LAK predicts that SnSiGe2 (R3m) has a density of states within about 0.4 eV of the Fermi level of 0.035 states/eV per atom.

PBEsol gives Zr incorporated on the Hf sublattice in ordered Hf$_{0.5}$Ti$_{0.5}$Si (P2$_1$/m, no. 11) (25% Zr-doped, at a (100) biaxial strain of +3% (ordered structure's axes)) a density of states within about 0.4 eV of the Fermi level of 0.411 states/eV per atom.

rev-vdW-DF2 predicts that a neutral Nb vacancy in Mo1 Nb1 (Cmmm, no. 65) (simulation box of 32 atoms) has a density of states within about 0.4 eV of the Fermi level of 0.766 states/eV per atom.

PBEsol gives B incorporated on the Si sublattice (site 1 of 3) in ordered Sn$_{0.125}$Si$_{0.375}$Ge$_{0.5}$ (Cm, no. 8) (1 out of 12) a density of states within about 0.4 eV of the Fermi level of 0.110 states/eV per atom.

PBE predicts that Co3V2Si4 (P-3m1) has a density of states within about 0.4 eV of the Fermi level of 0.485 states/eV per atom.

r2SCAN gives a neutral O vacancy in Cr2VO4 (Fd-3m) (28-atom cell) a density of states within about 0.4 eV of the Fermi level of 0.336 states/eV per atom, a spin polarisation near the Fermi level of 83.41 %, a net spin moment of the cell of 36 μB and a largest spin moment on one atom of 3.218 μB.

PBE gives neutral H in an interstitial position in fcc Ir (Fm$\bar{3}$m, no. 225) (simulation box of 27 atoms) a density of states within about 0.4 eV of the Fermi level of 0.879 states/eV per atom.

r2SCAN gives a neutral Te-on-Cd antisite in PbCdTe2 (R-3m) (28-atom cell) a density of states within about 0.4 eV of the Fermi level of 0.252 states/eV per atom.

r2SCAN predicts that MgCu2-type CaAl$_2$ has a density of states within about 0.4 eV of the Fermi level of 0.474 states/eV per atom.

vdW-DF-cx predicts that B8 Nb1 Ta4 Ti2 V1 (C2/m, no. 12) has a density of states within about 0.4 eV of the Fermi level of 0.253 states/eV per atom.

r2SCAN+D3(BJ) gives As incorporated on the Se sublattice (site 7 of 7) in Pt3 S3 Se7 Zr2 (P3m1, no. 156) (As doping level: 14.3%) a density of states within about 0.4 eV of the Fermi level of 0.207 states/eV per atom.

r2SCAN predicts that Co1 Cu1 Ni1 (P3m1, no. 156) has a density of states within about 0.4 eV of the Fermi level of 0.880 states/eV per atom, a spin polarisation near the Fermi level of -67.05 % and a largest spin moment on one atom of 1.954 μB.